Relaxed structures from a DFT study of B on Si's site at the Si core of the 90° Shockley partial in SiC (F-43m)

They can include metastable forms and reference structures, such as a clean host or a free molecule. Learned potentials proposed many of the starting structures, and made any amorphous part.

The defect in the dipole's cell (BC288Si287, charge +1), relaxed in r2SCAN:
576
Lattice="15.0888 -15.1411 0.0158 16.9147 15.1411 -0.0209 0 0 12.3218" pbc="T T T"
C 8.443 -7.879 0.014
C 13.824 -7.881 0.007
Si 15.609 -7.253 0.007
Si 20.911 -7.257 0.004
C 15.644 -5.363 0.011
C 20.93 -5.385 0.01
Si 22.702 -4.787 0.026
Si 6.612 -4.687 0.006
Si 12.088 -4.712 0.005
Si 17.433 -4.735 0.008
C 22.754 -2.902 0.027
C 27.849 -2.915 0.006
C 12.187 -2.817 0.006
C 17.536 -2.846 0.008
Si 14.028 -2.197 0.01
C 14.279 -0.312 0.011
Si 16.085 0.323 -0.003
C 16.274 2.211 0.004
C 27.272 2.159 0.002
C 11.076 2.352 0.011
Si 18.078 2.842 -0.001
Si 12.828 2.904 0.014
C 18.153 4.734 0.003
C 23.55 4.683 0.027
C 12.869 4.767 0.014
Si 25.352 5.331 0.002
Si 9.348 5.391 0
Si 14.632 5.381 0.009
Si 19.951 5.355 0.005
C 9.343 7.242 0.004
C 14.639 7.257 0.009
C 19.97 7.256 0.001
Si 11.107 7.854 0.025
Si 16.404 7.889 0.001
Si 21.76 7.889 0.004
C 16.369 9.778 -0.006
C 21.74 9.798 -0.009
Si 12.83 10.356 0.007
Si 18.133 10.41 -0.011
Si 23.544 2.756 0.065
C 11.084 9.716 0.05
Si 24.524 -2.323 0.171
Si 10.92 0.51 0.173
C 25.058 -0.499 0.606
Si 8.821 0.523 1.185
C 26.594 -0.492 1.313
C 9.412 -2.717 1.45
C 13.061 -12.933 1.538
Si 14.821 -12.294 1.54
C 14.743 -10.405 1.543
C 20.038 -10.369 1.527
Si 11.132 -9.8 1.549
Si 16.51 -9.771 1.543
C 11.13 -7.881 1.547
C 16.494 -7.885 1.545
C 21.781 -7.885 1.54
Si 12.93 -7.25 1.549
Si 18.265 -7.253 1.545
C 18.294 -5.372 1.547
C 7.553 -5.292 1.543
Si 20.068 -4.755 1.55
Si 9.368 -4.652 1.507
C 20.149 -2.871 1.545
C 3.839 -2.809 1.544
Si 16.693 -2.205 1.547
Si 11.337 -2.149 1.538
C 22.169 -0.383 1.492
C 16.926 -0.318 1.535
Si 3.516 0.347 1.536
Si 18.756 0.31 1.504
Si 30.184 0.314 1.498
C 3.274 2.228 1.519
C 18.957 2.198 1.533
C 8.455 2.329 1.486
Si 26.271 2.728 1.549
Si 20.794 2.803 1.535
Si 4.992 2.907 1.509
Si 15.426 2.851 1.549
Si 10.206 2.955 1.542
C 15.496 4.738 1.548
C 20.846 4.709 1.543
C 26.245 4.668 1.536
C 10.224 4.8 1.549
Si 6.704 5.4 1.511
Si 17.277 5.369 1.544
C 17.293 7.261 1.542
C 22.669 7.254 1.546
Si 19.074 7.891 1.539
C 13.718 9.752 1.549
C 19.047 9.79 1.532
Si 15.467 10.397 1.535
Si 20.828 10.431 1.53
C 15.378 12.284 1.518
Si 17.117 12.93 1.514
C 16.909 14.823 1.496
Si 23.55 -7.291 1.556
Si 7.546 -7.23 1.556
C 23.545 -5.445 1.563
C 12.964 -5.347 1.552
Si 25.294 -4.836 1.628
Si 14.77 -4.728 1.552
C 14.873 -2.834 1.557
Si 21.924 -2.273 1.557
Si 26.968 -2.328 1.553
Si 5.627 -2.141 1.551
C 5.389 -0.25 1.558
C 11.76 -0.3 1.611
Si 13.5 0.331 1.574
C 13.648 2.221 1.552
Si 22.655 5.328 1.566
Si 11.994 5.386 1.553
C 11.992 7.247 1.562
Si 13.751 7.876 1.55
C 25.265 -2.993 1.716
C 24.385 2.108 1.656
Si 23.919 0.232 1.87
C 9.086 -0.276 2.902
Si 8.598 -2.103 3.025
C 29.288 -0.334 3
Si 21.337 0.267 3.022
Si 27.406 0.266 2.958
Si 7.583 2.958 3.022
C 7.583 4.806 3.049
C 15.723 -12.926 3.077
Si 17.469 -12.285 3.079
C 12.053 -10.418 3.086
C 17.401 -10.403 3.081
Si 13.836 -9.779 3.084
Si 19.154 -9.759 3.077
C 8.443 -7.881 3.093
C 13.824 -7.883 3.087
C 19.136 -7.89 3.084
Si 15.609 -7.255 3.087
Si 20.899 -7.274 3.083
Si 10.235 -7.225 3.084
C 15.644 -5.365 3.09
C 20.906 -5.418 3.089
C 10.254 -5.294 3.074
Si 22.672 -4.845 3.096
Si 12.078 -4.7 3.094
Si 17.432 -4.737 3.089
Si 6.653 -4.64 3.088
C 22.677 -3.02 3.092
C 27.853 -2.901 3.1
C 12.159 -2.801 3.11
C 17.531 -2.849 3.088
C 6.649 -2.67 3.081
Si 2.873 -2.2 3.073
Si 14.019 -2.189 3.103
Si 19.324 -2.226 3.083
C 2.641 -0.307 3.053
C 14.286 -0.306 3.13
C 19.54 -0.337 3.063
Si 0.834 0.324 3.05
Si 10.86 0.349 3.107
Si 16.097 0.324 3.098
C 11.016 2.238 3.073
C 16.281 2.211 3.087
C 21.657 2.155 3.098
C 27.248 2.165 3.061
C 5.83 2.352 3.058
Si 18.085 2.84 3.079
Si 29.036 2.822 3.054
Si 12.792 2.857 3.087
C 12.848 4.737 3.091
C 18.158 4.734 3.082
C 23.546 4.682 3.127
Si 25.353 5.329 3.084
Si 9.347 5.405 3.082
Si 14.621 5.364 3.087
Si 19.957 5.356 3.083
C 14.631 7.246 3.088
C 9.341 7.255 3.089
C 19.978 7.264 3.079
Si 11.111 7.851 3.107
Si 16.399 7.883 3.081
Si 21.772 7.902 3.082
C 11.094 9.702 3.132
C 16.364 9.771 3.075
C 21.765 9.828 3.07
Si 12.83 10.36 3.095
Si 18.127 10.406 3.069
C 18.033 12.296 3.055
Si 14.469 12.918 3.05
Si 6.031 0.503 3.188
Si 23.533 2.757 3.185
Si 24.358 -2.347 3.269
C 23.844 -0.514 3.733
Si 8.11 0.521 4.261
C 22.303 -0.504 4.407
C 26.738 -0.379 4.543
C 13.044 -12.937 4.616
Si 14.812 -12.299 4.618
C 14.739 -10.409 4.624
C 20.034 -10.365 4.628
Si 11.15 -9.776 4.628
Si 16.507 -9.773 4.622
C 11.138 -7.864 4.625
C 16.492 -7.888 4.627
C 21.781 -7.879 4.626
Si 18.262 -7.258 4.626
Si 23.55 -7.28 4.642
Si 7.543 -7.234 4.634
Si 12.934 -7.244 4.628
C 18.289 -5.379 4.63
C 23.547 -5.427 4.649
C 7.548 -5.302 4.628
C 12.967 -5.346 4.631
Si 20.063 -4.771 4.629
Si 9.36 -4.658 4.627
Si 14.773 -4.728 4.632
C 20.136 -2.897 4.627
C 3.809 -2.835 4.611
C 14.876 -2.838 4.638
C 9.393 -2.727 4.63
Si 21.907 -2.331 4.615
Si 26.962 -2.271 4.63
Si 5.574 -2.153 4.608
Si 16.693 -2.206 4.631
C 5.161 -0.288 4.637
C 16.924 -0.32 4.635
Si 3.42 0.335 4.615
Si 18.734 0.313 4.611
Si 30.157 0.311 4.559
C 3.258 2.227 4.608
C 13.629 2.222 4.633
C 18.944 2.202 4.623
C 8.441 2.327 4.555
Si 15.419 2.846 4.626
Si 20.773 2.817 4.624
Si 26.342 2.808 4.634
Si 4.979 2.912 4.604
Si 10.196 2.906 4.607
C 15.491 4.734 4.627
C 20.839 4.718 4.628
C 26.281 4.714 4.619
C 10.218 4.769 4.617
Si 22.647 5.338 4.648
Si 6.701 5.407 4.597
Si 11.986 5.373 4.632
Si 17.274 5.363 4.622
C 11.989 7.237 4.643
C 17.289 7.254 4.621
C 22.664 7.257 4.627
Si 13.75 7.868 4.63
Si 19.07 7.883 4.618
C 13.719 9.742 4.628
C 19.038 9.778 4.609
Si 15.464 10.396 4.613
Si 20.815 10.416 4.607
C 15.373 12.286 4.597
Si 17.112 12.93 4.591
C 16.896 14.824 4.564
Si 25.303 -4.824 4.686
C 25.281 -2.973 4.741
Si 11.284 -2.151 4.665
C 11.547 -0.265 4.723
Si 13.418 0.343 4.666
C 24.56 2.142 4.74
Si 24.99 0.26 4.952
C 7.814 -0.27 5.98
Si 8.314 -2.124 6.105
C 19.629 -0.341 6.109
C 29.368 -0.338 6.118
Si 0.805 0.322 6.146
Si 21.511 0.258 6.052
Si 27.571 0.264 6.077
Si 6.042 0.362 6.119
C 21.689 2.156 6.14
C 5.879 2.251 6.125
Si 29.047 2.832 6.149
Si 7.59 2.945 6.097
C 7.58 4.793 6.131
Si 18.126 10.404 6.148
C 18.03 12.295 6.137
Si 14.474 12.908 6.138
C 15.715 -12.927 6.161
Si 17.461 -12.282 6.157
C 12.056 -10.412 6.168
C 17.4 -10.399 6.165
Si 13.838 -9.776 6.167
Si 19.153 -9.748 6.162
C 8.443 -7.879 6.175
C 13.824 -7.881 6.168
C 19.143 -7.877 6.169
Si 15.609 -7.254 6.168
Si 20.912 -7.26 6.17
Si 10.237 -7.231 6.169
C 15.645 -5.364 6.172
C 20.931 -5.387 6.174
C 10.262 -5.308 6.163
Si 22.703 -4.788 6.188
Si 6.6 -4.701 6.163
Si 12.084 -4.708 6.173
Si 17.433 -4.736 6.17
C 22.754 -2.903 6.188
C 27.849 -2.916 6.167
C 6.523 -2.806 6.152
C 12.175 -2.813 6.183
C 17.536 -2.847 6.169
Si 2.871 -2.207 6.154
Si 14.02 -2.197 6.179
Si 19.336 -2.224 6.159
C 2.611 -0.315 6.16
C 14.256 -0.312 6.192
Si 16.074 0.322 6.168
C 16.268 2.209 6.169
C 27.272 2.159 6.163
C 11.059 2.339 6.168
Si 18.075 2.84 6.161
Si 23.545 2.755 6.226
Si 12.816 2.896 6.171
C 18.15 4.731 6.165
C 23.55 4.682 6.188
C 12.863 4.761 6.174
Si 25.352 5.331 6.163
Si 9.347 5.393 6.152
Si 14.628 5.376 6.169
Si 19.949 5.351 6.166
C 9.342 7.244 6.163
C 14.635 7.253 6.17
C 19.966 7.25 6.162
Si 11.107 7.855 6.184
Si 16.4 7.885 6.161
Si 21.755 7.882 6.164
C 11.084 9.716 6.211
C 16.363 9.773 6.155
C 21.731 9.786 6.151
Si 12.83 10.356 6.167
Si 24.525 -2.324 6.332
Si 10.869 0.499 6.331
C 25.059 -0.499 6.766
Si 8.751 0.536 7.385
C 26.595 -0.493 7.474
C 8.45 2.347 7.622
C 13.058 -12.934 7.702
Si 14.817 -12.294 7.703
C 14.742 -10.405 7.706
C 20.042 -10.383 7.696
Si 11.132 -9.801 7.71
Si 16.508 -9.77 7.704
C 11.13 -7.882 7.707
C 16.494 -7.886 7.707
C 21.783 -7.897 7.71
Si 12.93 -7.251 7.71
Si 18.264 -7.253 7.708
Si 23.55 -7.296 7.717
Si 7.545 -7.233 7.716
C 18.294 -5.373 7.709
C 23.544 -5.449 7.725
C 7.547 -5.296 7.704
C 12.964 -5.349 7.714
Si 20.069 -4.757 7.712
Si 14.771 -4.73 7.713
Si 9.356 -4.638 7.686
C 20.15 -2.873 7.706
C 3.817 -2.825 7.702
C 14.873 -2.837 7.719
C 9.377 -2.672 7.653
Si 21.925 -2.274 7.718
Si 26.968 -2.329 7.715
Si 5.598 -2.185 7.703
Si 16.693 -2.207 7.708
Si 11.311 -2.149 7.715
C 22.171 -0.384 7.652
C 5.311 -0.291 7.695
C 16.924 -0.32 7.697
Si 3.441 0.345 7.684
Si 18.755 0.308 7.665
Si 30.177 0.313 7.665
C 3.273 2.227 7.682
C 13.63 2.219 7.717
C 18.956 2.197 7.694
Si 26.271 2.728 7.71
Si 15.417 2.848 7.711
Si 20.793 2.802 7.696
Si 4.999 2.896 7.65
Si 10.199 2.964 7.687
C 15.49 4.734 7.709
C 20.845 4.707 7.704
C 26.245 4.668 7.697
C 10.221 4.803 7.706
Si 22.654 5.326 7.727
Si 6.709 5.386 7.682
Si 11.991 5.386 7.712
Si 17.272 5.365 7.705
C 11.99 7.246 7.722
C 17.288 7.256 7.703
C 22.667 7.251 7.707
Si 13.749 7.874 7.711
Si 19.069 7.884 7.7
C 13.716 9.75 7.71
C 19.038 9.781 7.692
Si 15.464 10.395 7.696
Si 20.816 10.416 7.688
C 15.374 12.281 7.681
Si 17.111 12.928 7.676
C 16.896 14.821 7.668
Si 25.293 -4.838 7.789
C 11.674 -0.291 7.806
Si 13.458 0.332 7.752
C 24.385 2.107 7.817
C 25.265 -2.995 7.877
Si 23.92 0.231 8.03
Si 27.404 0.266 9.121
C 15.726 -12.926 9.241
Si 17.47 -12.281 9.241
C 12.053 -10.42 9.246
C 17.401 -10.403 9.243
Si 13.836 -9.78 9.245
Si 19.154 -9.765 9.24
C 13.824 -7.886 9.247
C 19.137 -7.895 9.246
Si 15.609 -7.256 9.247
Si 20.9 -7.279 9.247
Si 10.235 -7.227 9.244
C 10.254 -5.295 9.234
Si 6.644 -4.657 9.246
Si 17.432 -4.737 9.249
C 17.533 -2.85 9.248
C 6.621 -2.7 9.238
Si 2.871 -2.207 9.237
Si 19.325 -2.226 9.243
Si 8.516 -2.068 9.232
C 2.641 -0.309 9.229
C 19.542 -0.338 9.222
C 29.284 -0.336 9.166
Si 0.826 0.324 9.221
Si 21.339 0.267 9.182
Si 5.883 0.484 9.221
C 16.277 2.209 9.246
C 27.247 2.165 9.223
C 5.871 2.292 9.211
C 10.994 2.258 9.236
Si 18.083 2.838 9.239
Si 29.035 2.821 9.216
Si 7.632 2.897 9.196
C 18.156 4.732 9.242
C 7.589 4.759 9.227
Si 25.352 5.328 9.245
Si 9.345 5.394 9.245
Si 14.618 5.364 9.249
Si 19.955 5.354 9.244
C 14.629 7.244 9.249
C 19.975 7.26 9.239
Si 16.397 7.881 9.243
Si 21.769 7.897 9.243
C 16.362 9.77 9.236
C 21.757 9.82 9.23
Si 18.126 10.403 9.23
C 18.031 12.296 9.218
Si 14.468 12.916 9.213
C 8.442 -7.882 9.254
C 15.646 -5.367 9.25
C 20.906 -5.422 9.251
Si 22.671 -4.848 9.258
Si 12.079 -4.702 9.254
C 22.677 -3.022 9.254
C 27.851 -2.903 9.262
C 12.158 -2.803 9.269
Si 14.018 -2.194 9.262
C 14.275 -0.309 9.285
C 8.751 -0.158 9.253
Si 16.093 0.322 9.255
Si 10.783 0.401 9.304
C 21.657 2.155 9.259
Si 23.533 2.756 9.346
Si 12.785 2.862 9.25
C 12.841 4.737 9.253
C 23.546 4.681 9.288
C 9.338 7.245 9.251
Si 11.108 7.846 9.268
C 11.092 9.698 9.294
Si 12.828 10.358 9.256
Si 24.357 -2.348 9.43
C 23.844 -0.514 9.894
C 22.303 -0.504 10.568
C 26.736 -0.38 10.706
Si 30.158 0.311 10.724
B 8.393 0.591 10.664
C 8.447 2.188 10.744
C 16.902 14.824 10.733
C 13.045 -12.937 10.777
Si 14.814 -12.298 10.78
C 14.739 -10.409 10.785
C 20.044 -10.379 10.781
Si 11.15 -9.778 10.788
Si 16.506 -9.773 10.785
C 11.14 -7.869 10.783
C 16.491 -7.888 10.788
C 21.783 -7.889 10.787
Si 18.261 -7.257 10.785
Si 23.55 -7.285 10.805
Si 7.544 -7.234 10.795
Si 12.935 -7.247 10.787
C 12.971 -5.35 10.788
C 18.288 -5.379 10.789
C 23.546 -5.431 10.81
C 7.549 -5.3 10.788
Si 20.062 -4.769 10.789
Si 25.303 -4.826 10.848
Si 9.362 -4.659 10.783
Si 14.775 -4.73 10.79
C 20.135 -2.896 10.787
C 3.823 -2.824 10.774
C 14.882 -2.841 10.793
C 9.394 -2.729 10.776
Si 21.907 -2.331 10.776
Si 26.961 -2.272 10.792
Si 5.599 -2.172 10.767
Si 11.282 -2.154 10.818
Si 16.696 -2.206 10.789
C 5.301 -0.28 10.758
C 16.93 -0.32 10.788
Si 3.457 0.349 10.765
Si 13.42 0.344 10.817
Si 18.737 0.313 10.768
C 3.279 2.23 10.762
C 13.627 2.224 10.791
C 18.945 2.203 10.782
Si 15.42 2.847 10.785
Si 20.774 2.817 10.784
Si 26.341 2.808 10.796
Si 5.004 2.9 10.781
Si 10.191 2.897 10.786
C 15.491 4.735 10.788
C 20.839 4.719 10.789
C 26.281 4.713 10.78
C 10.207 4.758 10.784
Si 22.647 5.339 10.809
Si 6.71 5.393 10.762
Si 11.983 5.368 10.798
Si 17.275 5.365 10.783
C 11.985 7.232 10.805
C 17.291 7.256 10.782
C 22.665 7.258 10.789
Si 13.748 7.867 10.791
Si 19.072 7.885 10.78
C 13.718 9.741 10.79
C 19.042 9.783 10.771
Si 15.465 10.396 10.775
Si 20.821 10.419 10.769
C 15.375 12.287 10.759
Si 17.116 12.931 10.756
C 25.28 -2.975 10.902
C 11.527 -0.261 10.87
C 24.559 2.142 10.901
Si 24.989 0.259 11.114
C 7.923 -0.212 12.024
Si 8.342 -2.101 12.237
Si 21.511 0.258 12.212
Si 27.57 0.265 12.238
C 15.724 -12.926 12.318
Si 17.47 -12.284 12.322
C 12.057 -10.412 12.329
C 17.403 -10.4 12.322
Si 13.838 -9.776 12.328
Si 19.155 -9.748 12.319
C 19.142 -7.876 12.323
Si 10.24 -7.237 12.325
C 10.269 -5.321 12.312
C 6.548 -2.782 12.315
Si 2.891 -2.201 12.32
Si 19.336 -2.223 12.319
C 2.674 -0.308 12.314
C 19.628 -0.34 12.269
C 29.367 -0.338 12.279
Si 0.834 0.325 12.302
Si 6.139 0.387 12.289
C 21.689 2.156 12.3
C 5.89 2.26 12.297
Si 29.047 2.832 12.31
Si 7.61 2.922 12.275
C 7.589 4.778 12.292
C 18.044 12.304 12.298
Si 14.474 12.908 12.3
